Calculations on one impact of a neutral 50 eV Kr atom on clean monoclinic HfO2(-111) surface (incidence along the normal, b = 1.69 Å to O at the top and b = 0.10 Å to Hf at depth 0.9 Å below the top, aimed 0.1 Å from the highest Hf atom, slab at 0 K, depths referenced to the host's highest atom, positive below, negative above) with r²SCAN molecular dynamics (remark: one trajectory, not a mean) yield a potential energy gain after 40.2 fs of 11.19 eV, a potential energy gain after 55.8 fs of 10.29 eV, a potential energy gain after 70.2 fs of 18.10 eV, a potential energy gain after 83.5 fs of 21.36 eV, a potential energy gain after 125.4 fs of 27.05 eV and a potential energy gain after 459.2 fs of 16.14 eV.
With r²SCAN molecular dynamics, we obtain for one impact of a neutral 25 eV Ar atom on Si(100)-(2×1), with one Cl on each dimer atom, after 3.4 exchanges per nm² of Cl for F (incident along the normal, aimed at a point 0.1 Å from the highest Si atom, on a line that passes 0.58 Å from F 1.5 Å above the top and 0.10 Å from Si at the top, slab at 0 K, depths below the host's highest atom, negative above it) (remark: one trajectory, not a mean) a potential energy gain after 43.3 fs of 5.59 eV, a potential energy gain after 63.8 fs of 8.35 eV, a potential energy gain after 144.5 fs of 17.95 eV, a potential energy gain after 210.5 fs of 16.20 eV, a potential energy gain after 240.5 fs of 13.32 eV and a potential energy gain after 301 fs of 12.00 eV.
With r²SCAN molecular dynamics, we obtain for the recoil ejection of TiO from the surface of clean TiN(100) after replacing N with 2 O at 1.4 nm⁻² (outward-normal kick to the whole TiO group incl. shared ligands, 4 Ti-N and 4 O-Ti bonds to the surface, Ti 2.24 Å below the highest atom, 0.71 nm² cell, 0 K, one trajectory, 12.45 eV recoil) a potential energy gain after 8.82 fs of 1.62 eV, a potential energy gain after 18.4 fs of 3.63 eV, a potential energy gain after 29.06 fs of 5.51 eV, a potential energy gain after 42.02 fs of 7.34 eV, a potential energy gain after 60.04 fs of 8.72 eV and a potential energy gain after 82.49 fs of 9.66 eV.
With r²SCAN molecular dynamics, we obtain for the recoil ejection of SiO2 from the surface of Si0.5Ge0.5(100) (2×1), H-capped on every dimer atom, with 1.6 nm⁻² of extra O added (kick along the outward normal to the group SiO2 as a whole with ligands that it shared with its neighbours, which has 1 Si-Si, 1 Si-Ge and 2 O-Si bonds to the surface and whose Si lies 2.70 Å below the highest atom, 1.22 nm² cell at 0 K, one trajectory after a recoil of 13.35 eV) a potential energy gain after 102.41 fs of 9.42 eV, a potential energy gain after 127.91 fs of 9.78 eV, a potential energy gain after 160.91 fs of 10.42 eV, a potential energy gain after 220.91 fs of 10.61 eV, a potential energy gain after 222.41 fs of 10.55 eV and a potential energy gain after 223.91 fs of 10.49 eV.